Compound; Case; Method; Remark; E(product) − E(separated reactants) [eV]
pristine RuO2(110) surface; etch step HF(g) → F (on 1 Ru) + H (on 1 O) (HF splitting its H-F bond, starting over Ru and O), 1.18 nm² supercell; rev-vdW-DF2//r2SCAN+rVV10; "not checked against measurements; its electronic state is in doubt; r2SCAN+rVV10's magnetism here may be an artefact"; -1.57